## AgMg2AlSe4 [I-42m]
r2SCAN+rVV10 results
bulk elastic modulus: 55 GPa